First-principles data

Compound	Symmetry	Case	Theory	Remark	Result	observed
BaSrSnGeN4	I-4	-	r²SCAN	-	mass per unit volume 5.925 g/cm³; mean nearest-neighbour distance 2.110 Å; unit-cell parameter a 5.879 Å; c 7.660 Å; avg. distance from Sn to its 4 NNs 2.072 Å; avg. distance from Ge to its 4 NNs 1.891 Å	-
Bi4Ge3O12	No. 220	Se_{Bi}, site fraction 1/8	r²SCAN	-	unit-cell parameter a 10.56 Å; mean dopant-site bond length (CN = 3) 1.828 Å; volumetric strain based on volume per atom 0.516 %	-
Ti2TaFe	No. 123	-	PET-OMat-S (machine-learned potential)	-	atomic volume 15.3 Å³/atom	-
Cu4Al3GaO8	C2/m	-	r²SCAN	doubtful	directionally averaged hole effective mass (harmonic mean) 4.560 m_e	-
ilmenite-type MgGeO3	R-3	Ru substituting for Ge, 1 in 8	MACE-MPA-0 (machine-learned potential)	-	substitution energy 2.82 eV	-
YAl2InN4	No. 12	-	GGA-PBEsol	-	ΘD (elastic) 671.9 K	-
KRhO2	R-3m	N substituting for O, 7.14% N	TASK	-	net μ_spin per cell 1 μB; largest on-site spin moment 0.315 μB	-
Cu3In2	No. 164	-	GGA-PBEsol	without LO-TO splitting	highest optical phonon frequency at Γ 208 cm-1	-
LiNbO3-type MgTiO3	R3c	Cd substituting for Mg, 1 in 8	HSE06	-	theoretical largest spacing between adjacent energy levels near the Fermi level 4.904 eV; theoretical E_gap (HOMO-LUMO) 4.904 eV	undoped MgTiO3 (geikielite, R-3): band gap 3.7 eV
Ti3Cu2AgAl9	No. 146	-	r²SCAN	-	electronic density of states near the Fermi level (within about 0.4 eV) 0.555 states/eV per atom; enthalpy of mixing ΔH_mix from the P3m1 end members TiCuAl3 and TiAgAl3 3.908 meV per atom	-
Tl4ZrSe4	C2/m	-	LDA	doubtful: it includes the strain energy of another functional's geometry	heat of formation -0.66 eV atom⁻¹	-
IrPt4NiSi4	No. 6	-	HSE06	-	electronic density of states near the Fermi level (within about 0.4 eV) 0.303 states/eV per atom	-
BaBiO3	R3	neutral O vacancy (site 2 of 2), 30-atom cell, from the pure elements	GGA-PBEsol	-	energy of formation 1.29 eV	-
Pb3SnSe4	No. 31	neutral Pb_{Se} (site 3 of 3), vs. pure elements, 32 atoms/cell	r²SCAN+rVV10	doubtful	energy of formation 2.42 eV	-
PtNi4	No. 87	neutral Va_{Pt}, supercell size: 30 atoms, chemical potential limit: Ni-rich	SOGGA11	doubtful: it includes the strain energy of another functional's geometry	energy of formation 0.92 eV	-
ZrTi2Mn (110)	No. 123	8.5 Å slab	TASK	-	electronic density of states near the Fermi level (within about 0.2 eV) 0.912 states/eV per atom	-